Computed values

- Co3 Fe2 Ga1 (P-3m1), under biaxial strain of +1% in the (0001) plane: PBEsol relative change in the (0001) interplanar spacing -0.528 %
- Ga3 Mn2 (P-3m1), under biaxial strain of -2.4% in the (0001) plane: PBEsol+SOC calculated band-gap energy 0.0 eV
- Ga4P2AsSb (P3m1): GFN1-xTB (tight binding) incompressibility 62 GPa
- Mo6 W1 (C2/m), under biaxial strain of -0.8% in the (001) plane: EAM (force field) volume 16 Å3/atom
- Cu1 F1 O1 (C2/m): rVV10 volume 12 Å3/atom
- Ni4 O4 S1 Te3 (I4mm), in the ferromagnetic phase: PBEsol a 5.279 Å, unit cell dimension c 14.04 Å, density 6.057 g/cm^3, mean nearest-neighbor separation 2.085 Å
- C1 Cl1 N1 (Imm2): r2SCAN+D4 (remark: doubtful) conduction-band effective mass 1.12 mₑ
- Ni1 Pt1 Ta1 (C2/m), P = 4.5 GPa: r²SCAN distance from Ta to its farthest first-shell neighbor 2.808 Å, relative change in volume ΔV/V_0 -1.782 %
- CaBi2GeO6 (R3): PBEsol volume 13 Å3/atom
- Ga4Al3P3As4 (Imm2): r²SCAN volume 22 Å3/atom
- S1 Sb3 Sc1 Se4 Te1 (Pm), P = 4.5 GPa: HSE06+D3 a 6.839 Å, b 3.888 Å, unit cell dimension c 9.489 Å, density 6.014 g/cm^3, mean nearest-neighbor separation 2.662 Å, smallest first-neighbour distance of scandium 2.677 Å
- As1 Cu1 Hf1 Si1 (P4/nmm): r²SCAN calculated band-gap energy 0.0 eV